Computed values

We ran HSE06 hybrid DFT on cubic BaTiO3 [Pm-3m] and found that its calculated smallest direct gap is 3.33 eV, its calculated band gap including spin-orbit coupling is 3.24 eV, its theoretical density is 6.16 g/cm³ and its ΔE vs. competing phases is 12 meV per atom. Experiment gives BaTiO3 (Pm-3m) a band gap of 3.41 eV (thermal gap from high-temperature equilibrium conductivity (above 600 C), conductivity minimum vs PO2) and a density of 6.02 g/cm³ (cubic).

We ran r2SCAN meta-GGA on Na2GeO3 [#36] and found that its formation enthalpy is -1.95 eV atom⁻¹.

When Ga48Ir16Cl [#69] (NM calculation) is calculated with r2SCAN meta-GGA, the theoretical density is 9.45 g/cm³, the cohesive energy is 4.24 eV atom⁻¹ and the density of states at the Fermi energy is 0.127 per eV per atom.

We ran r2SCAN+U on NiV2O6 [P-1] and found that its B0 is 108 GPa.

We ran r2SCAN+rVV10 on Mo7RuSe16 [#1] and found that its magnetic moment per atom is 0.00 μB per atom.

When Ga15Sn8NbO32 [P1] is calculated with r2SCAN meta-GGA, the mean atomic volume is 15.2 Å³ per atom.

We ran r2SCAN+rVV10 on Ga2SrS4 [#66] and found that its B0 is 42 GPa.

We ran r2SCAN meta-GGA on the (11-1) surface of Th5Co2 [C2/c] (no spin) and found that its E_vac − EF is 3.17 eV.

When MoNi12Ca7O32 [#1] is calculated with r2SCAN+U, the theoretical density is 4.60 g/cm³ and the ΔE vs. competing phases is 81 meV per atom.

We ran r2SCAN meta-GGA on the (321) face of CsCl-type BiTh and found that its E_vac − EF is 3.59 eV.

When anti-Ruddlesden-Popper Ca4Sb2O [I4/mmm] is calculated with HSE06 hybrid DFT, the calculated VBM–CBM gap is 1.54 eV.

We ran r2SCAN meta-GGA on a neutral N-site vacancy (VN) in Zr8C4N3 [#12] and found that its M_tot(with vacancy) − M_tot(pristine) is 0.00 Bohr magnetons.

We ran HSEsol on Bi8Ag7LiK8Cl40 [#5] and found that its magnetic moment per atom is 0.00 μB per atom.

We ran r2SCAN meta-GGA on perovskite HfSrS3 [#62] and found that its shear elastic modulus is 43 GPa and its Young's modulus is 110 GPa.

When Sr2LaPt [Pnma] is calculated with r2SCAN meta-GGA, the magnetic moment per atom is 0.07 μB per atom.

When AlScGe [#63] is calculated with r2SCAN, Reuss's bound at 300 K, the Reuss bulk modulus KR at room temperature (r2SCAN) is 90.7 GPa.